Calculated properties

At the r2SCAN meta-GGA level, MgSc6S8 in Fm-3m shows an electronic density of states at the Fermi level N(EF) of 0.30 per eV per atom.

According to r2SCAN meta-GGA, CrMo2Ge in #131 has an electronic density of states at the Fermi level N(EF) of 0.52 per eV per atom.

At the r2SCAN meta-GGA level, TiHfN in #12 shows an electronic density of states at the Fermi level N(EF) of 0.77 per eV per atom.

According to r2SCAN meta-GGA, Nb2PdSn in P21/m has an electronic density of states at the Fermi level N(EF) of 0.55 per eV per atom.

According to r2SCAN meta-GGA, Ag3Mg2La3 in #193 has an electronic density of states at the Fermi level N(EF) of 0.81 per eV per atom.

According to r2SCAN meta-GGA, BiZr5 in #65 has an electronic density of states at the Fermi level N(EF) of 0.99 per eV per atom.

According to r2SCAN meta-GGA, Pt8Rh in #139 has an electronic density of states at the Fermi level N(EF) of 1.19 per eV per atom.

At the r2SCAN meta-GGA level, IrGe13Si17P in Pm shows an electronic density of states at the Fermi level N(EF) of 0.080 per eV per atom.

At the r2SCAN meta-GGA level, Mo3Tm2Si4 in #14 shows an electronic density of states at the Fermi level N(EF) of 0.29 per eV per atom.

At the r2SCAN meta-GGA level, Sn3In4AgBa2 in #115 shows an electronic density of states at the Fermi level N(EF) of 0.37 per eV per atom.

According to r2SCAN meta-GGA, Y5Ag3 in P4/mmm has an electronic density of states at the Fermi level N(EF) of 0.62 per eV per atom.

At the r2SCAN meta-GGA level, BiSn3Zn4Sr2 in #115 shows an electronic density of states at the Fermi level N(EF) of 0.22 per eV per atom.

According to r2SCAN meta-GGA, AuRhCa2N in #123 has an electronic density of states at the Fermi level N(EF) of 0.35 per eV per atom.

At the r2SCAN meta-GGA level, VTaP in #189 shows an electronic density of states at the Fermi level N(EF) of 0.42 per eV per atom.

At the r2SCAN meta-GGA level, Pd6Fe2Sb in #69 shows an electronic density of states at the Fermi level N(EF) of 0.39 per eV per atom.

According to r²SCAN+rVV10, Bi2Mg in #129 has an electronic density of states at the Fermi level N(EF) of 0.28 per eV per atom.

According to r²SCAN+rVV10, Sc3Sb2Te in #194 has an electronic density of states at the Fermi level N(EF) of 0.37 per eV per atom.

According to r2SCAN meta-GGA, Al4AgPd3Ca2 in #115 has an electronic density of states at the Fermi level N(EF) of 0.48 per eV per atom.

At the r2SCAN meta-GGA level, Au2Pd3Mg in #65 shows an electronic density of states at the Fermi level N(EF) of 0.25 per eV per atom.

According to r2SCAN meta-GGA, AgPd6Ca5 in #71 has an electronic density of states at the Fermi level N(EF) of 0.39 per eV per atom.

At the r2SCAN meta-GGA level, Bi2Pt2TiMg in #122 shows an electronic density of states at the Fermi level N(EF) of 0.034 per eV per atom.

At the r2SCAN meta-GGA level, Zn2Mg6Ca in #123 shows an electronic density of states at the Fermi level N(EF) of 0.44 per eV per atom.

According to r2SCAN meta-GGA, Zn2Pd2Sr3P4 in #164 has an electronic density of states at the Fermi level N(EF) of 0.22 per eV per atom.

At the r2SCAN meta-GGA level, GaMg2Ca in #129 shows an electronic density of states at the Fermi level N(EF) of 0.40 per eV per atom.

According to r2SCAN meta-GGA, Ir5RhCr2 in #38 has an electronic density of states at the Fermi level N(EF) of 0.76 per eV per atom.

According to r²SCAN+rVV10, Sr2CaSnN in P4/mmm has an electronic density of states at the Fermi level N(EF) of 0.57 per eV per atom.

According to r2SCAN meta-GGA, Ca2Ir3ZnSi4 in P-4m2 has an electronic density of states at the Fermi level N(EF) of 0.49 per eV per atom.

According to r2SCAN meta-GGA, LaZn2Ga in Amm2 has an electronic density of states at the Fermi level N(EF) of 0.34 per eV per atom.

According to r2SCAN meta-GGA, Ca3Pd5Zn6 in Pmmn has an electronic density of states at the Fermi level N(EF) of 0.39 per eV per atom.

According to r2SCAN meta-GGA, ordered Ba1.5Sr1.5Ag2 in #38 has an electronic density of states at the Fermi level N(EF) of 0.69 per eV per atom.

According to r²SCAN+rVV10, GaLa2SrN in #123 has an electronic density of states at the Fermi level N(EF) of 0.53 per eV per atom.

At the r2SCAN meta-GGA level, GaRh5Mg2Si2 in #127 shows an electronic density of states at the Fermi level N(EF) of 0.29 per eV per atom.